[r2SCAN+rVV10] Rb5PSe4Cl2 (space group Amm2): computed band gap Eg = 2.17 eV
[r²SCAN] orthorhombic ordered Mg0.5Zn1.5Cu (space group Cmcm): computed band gap Eg = 0.00 eV
[HSE] monoclinic SrFe2O4 (space group P21/m): maximum absolute local magnetic moment on Fe (atomic-sphere integration) = 4.00 Bohr magnetons, maximum absolute local magnetic moment on O (atomic-sphere integration) = 0.25 Bohr magnetons
[r2SCAN+rVV10] AgGeTe2 (space group Pmn21): volume-normalised absorption cross-section of a small spherical particle in water over 400–700 nm = 14 μm²/μm³, volume-normalised absorption cross-section of a small spherical particle in water over 700–1350 nm = 6.3 μm²/μm³
[r²SCAN] Ca3Ce2PuP6 (space group C2/m): energy above the ground-state hull = 8 meV per atom, cohesive energy = 4.62 eV atom⁻¹, theoretical density = 4.69 g/cm^3
[r2SCAN+rVV10] orthorhombic Y2SnSe4 (space group Cmcm): average Bader charge of Y = 1.96 e, average Bader charge of Sn = 1.04 e, average Bader charge of Se = -1.24 e
[r²SCAN] brannerite-type ZnV2O6: elastic constant C46 = -9.4 GPa
[r²SCAN] Ta4VGe3 (space group I4/mcm): slope of ln(magnetic moment) vs. ln(volume) = 9.03, bulk modulus = 201 GPa